Calculated properties

Co7Ni8Ga in Pmm2 was studied in DFT-r2SCAN, where its maximum on-site magnetic moment equals 2.04 μ_B, its μ0M equals 1.20 T, its magnitude of the spin polarization at the Fermi level equals 60 % and its lowest energy among non-FM spin configurations, referenced to FM equals 6 meV per magnetic atom.